- hexagonal As5 Cr3 Eu1 Ti1 (P6_3mc, hexagonal): r2SCAN (remark: the magnetic order is undecided) largest atom-resolved magnetic moment 6.69 μ_B, saturation magnetic polarisation J_s 0.56 T, abs(P(E_F)) 22 %, energy gain of the FM state over the most stable alternative spin configuration -37 meV per magnetic atom